Calculated properties

## α-quartz SiO2, Zr–O complex (Zr_Si–O_i), charge +2, spin 1, about C1 symmetry, nucleus: Si with 4 O at 1.56 to 1.91 Å, 2.76 Å from the atom with the most spin
r²SCAN on HSE06 geometries results
net spin on the atom (in its Voronoi cell): 0.021 electrons

## AlCl3 adsorbed on bare Pt(111), coverage 0.94 per nm², intact
r²SCAN+rVV10 results
net Bader charge on the adsorbate: 0.34 e
work function change on adsorption: 0.25 eV

## clean (0001) surface of ruthenium, surface Ru atom (bonded to 9 Ru, and to C of the adsorbate; level with the adsorbate-free surface's top heavy atom) beside intact adsorbed CF3COOH, coverage 0.99 per nm²
r²SCAN ΔSCF on r²SCAN+rVV10 geometries results
remark: its lab check passed, but had no case like this
core-level Ru 3d5/2 binding energy (from the Fermi level, calibrated to one measured line): 279.65 eV
core-level Ru 3d5/2 binding-energy shift (relative to the substrate's own line): -0.35 eV
initial-state part of the Ru 3d5/2 shift (relative to the substrate's own line): -0.36 eV
final-state (screening) part of the Ru 3d5/2 shift (relative to the substrate's own line): 0.01 eV

## a-InGaZnO (In:Ga:Zn = 2:1:1), O atom (bonded to 2 In, 1 Ga and 1 Zn; to 1 In, 1 Ga and 1 Zn without the defect; 2.95 Å from the defect) at an O vacancy holding one H (charge -1; as H on metal; the missing O was bonded to 1 In, 1 Ga and 2 Zn; nearest metals In at 1.8 Å, Zn at 2.0 Å, Zn at 2.3 Å, Ga at 2.7 Å and Ga at 3.5 Å)
LAK on r²SCAN geometries results
remark: such values missed their lab check; a learned potential made the glass; it may ionize in a larger cell; metals trap two of the electrons, and in HSE06 such forms are almost never as stable as charge +1
quadrupole coupling C_Q of ¹⁷O: 2.66 MHz

## amorphous HfO2 with 6.7 OH per nm², reaction OH* + MeSH → SMe* + H2O (MeSH = methanethiol), 1.19 nm² cell
HSE06-D3(BJ)//r²SCAN+rVV10 results
remark: r2SCAN+rVV10 missed its lab check on barriers; an unconfirmed saddle; one patch of a glass that a learned potential made; the saddle may be that of another motion
activation barrier (from the adsorbed state): 0.43 eV
transition-state energy (relative to the separated reactants): -0.52 eV

## In at the Σ3 (111)[1-10] symmetric tilt grain boundary of bcc Mo, one solute atom per 0.69 nm²
r2SCAN meta-GGA results
remark: only its sign was checked against measurements
Rice-Wang change in the work of separation per solute atom (negative if embrittling) (solute at its most stable site on either fracture surface): -1.17 eV
change in the work of separation per area (solute at its most stable site on either fracture surface): -0.27 J/m²

## 4-atom gold cluster supported on bare β-Mo2N(001), unreacted with the surface
r²SCAN+rVV10 results
remark: this method missed its lab check; the slab's magnetism may be an artefact
energy of the heaped or upright form less the flat-lying form: 1.70 eV

## a-InGaZnO (In:Ga:Zn = 4:2:3), O atom (of a hydroxyl; neighbours Zn at 2.00 Å (which has 4 O), In at 2.13 Å (6 O), In at 2.22 Å (6 O); H at 1.026 Å; 1.03 Å from the defect) at interstitial H (charge +1; as a hydroxyl; nearest metals Zn at 2.2 Å, Zn at 2.6 Å, In at 2.6 Å, In at 2.7 Å and In at 2.8 Å), 1 eV broadening, energy scale calibrated to ZnO's measured peak
r²SCAN with a full core hole results
remark: such values missed their lab check; a learned potential made the glass
onset of the O K-edge absorption (where the cross-section reaches 0.25 Mb): 533.62 eV
centroid of the O K-edge absorption (over 528 to 548 eV): 539.71 eV
peak energy of the O K-edge absorption (the only peak): 539.0 eV